bixbyite indium sesquioxide (Ia-3), Mo substituting for In paired with interstitial O (Mo_In–O_i), charge 0, spin 1/2, on the In site with 6 O at a mean 2.19 Å, about C1 symmetry, nucleus: Mo with 7 O at 1.80 to 2.38 Å, part of the defect and with the most spin by r²SCAN on HSE06 geometries (remark: not checked against measurements) -> ⁹⁵Mo quadrupolar coupling constant C_Q -8.86 MHz
β-Si3N4(0001) with 6.0 NH2 and 6.0 NH per nm², Si atom (in a molecule with no bond to the surface; bonded to 3 O and C) of intact adsorbed (3-aminopropyl)triethoxysilane, coverage 0.67 per nm² by PBEsol ΔSCF on r²SCAN+rVV10 geometries (remark: not checked against measurements) -> core-level Si 2p3/2 binding-energy shift (relative to Si bonded to 3 O and C in gaseous APTES) -0.61 eV
gas-phase dissociative electron attachment e⁻ + Hf(OMe)3(OSiMe3) → Hf(OMe)3⁻ + OSiMe3 by B2GP-PLYP-D3(BJ)//ωB97X-D3(BJ) (remark: not checked against measurements) -> thermochemical threshold E_th(0 K) 5.74 eV
thermal ALD of iridium on (100)-oriented iridium by sequential exposure to Ir(C2H4)2(acetylacetonate) and H2, doses: 10 Pa for 2 s then 100 Pa for 10 s, with 5 s purges, acac: acetylacetonate by a mean-field microkinetic model on rev-vdW-DF2 (worse than guessing on published processes) (remark: this model missed its lab check; depends on steps whose barriers are unknown; the precursor already loosens a ligand as it lands; the model has no sink for the precursor's carbon, so any that stays limits growth; the precursor may go on decomposing, so the real window may end far lower; the film may be impure) -> ALD window start temperature (temperature scan 50 to 400 °C) 175 °C
insertion reaction RuCl2(CO)3 + SiCl2 → Ru(SiCl3)Cl(CO)3 in the gas phase by ωB97M-V//ωB97X-D3(BJ) (remark: this method missed its lab check on transition metals' reaction enthalpies) -> enthalpy change from reactants to products at 298 K -281.2 kJ/mol, reaction free energy ΔG at 100 °C and 1 bar -211.4 kJ/mol, reaction free energy ΔG at 200 °C and 1 bar -192.1 kJ/mol, reaction free energy ΔG at 300 °C and 1 bar -172.8 kJ/mol, reaction free energy ΔG at 400 °C and 1 bar -153.6 kJ/mol
crystalline FeF3 (R-3c), etch reaction FeF3(s) + CH4(g) → FeF2(CH3)(g) + HF(g) by r²SCAN+rVV10 -> ΔE_rxn per atom removed (overall reaction) 4.07 eV
amorphous Ga-Zn mixed oxide with a molar Ga-to-Zn ratio of 1:1, O atom (bonded to 2 Ga and 1 Zn at 1.84 to 2.07 Å), pristine structure from quench run 4 by DFT-r2SCAN (remark: such values missed their lab check; a learned potential made the glass) -> ¹⁷O C_Q 5.74 MHz, quadrupolar asymmetry 0.41
gaseous CoCp(CO)(CNMe), name: carbonyl(cyclopentadienyl)(methyl isocyanide)cobalt by binary-encounter-Bethe (BEB) theory on Hartree-Fock orbitals with an ωB97M-V threshold (remark: not checked against measurements; its ionization threshold is unsure) -> total electron-impact ionization cross section at 8 eV 0.403 Å², total electron-impact ionization cross section at 10 eV 1.04 Å², total electron-impact ionization cross section at 12 eV 1.87 Å², total electron-impact ionization cross section at 15 eV 3.40 Å², total electron-impact ionization cross section at 20 eV 7.17 Å², total electron-impact ionization cross section at 30 eV 13.8 Å²